Computed values

At the DFT (r2SCAN) level, orthorhombic PtK$_{2}$Se$_{2}$ (#71) (+0.75% shear strain between [100] and [010]) shows a ΔE vs. the undeformed cell of 0.096 meV per atom and a τ$_{shear}$ of 0.152 GPa. At the PET-MAD-S 1.6 (machine-learned potential) level, Cs2Pb2BrCl5 (Cm) shows a V/N of 35.1 Å³ per atom. According to rVV10, Pt3MoSe2Te6 (P3m1) (remark: without LO-TO splitting) has a highest optical phonon frequency at Γ of 247 cm^-1. At the TM level, tetragonal AuPt$_{5}$ (#123) (at 15 GPa) shows a V/N of 14.6 Å³ per atom. At the Stillinger-Weber (force field) level, tetragonal ordered Cd$_{0.8}$Hg$_{0.2}$S (#119) shows a V/N of 24.9 Å³ per atom. According to MS-B86bl, orthorhombic GaV$_{5}$ (#65) has a V/N of 13.5 Å³ per atom. At the DFT (PBEsol) level, orthorhombic ordered AlAs$_{0.5}$Sb$_{0.5}$ (#25) shows a polycrystalline longitudinal sound velocity of 5.136 km/s, a v$_{t}$ (polycrystal) of 2.881 km/s and a θ$_{D}$ from the mean sound velocity of 322.3 K. At the PBEsol+SOC level, rhombohedral Cu$_{3}$BaSi (#160) shows an electronic density of states near the Fermi level (within about 0.2 eV) of 0.314 states/eV per atom.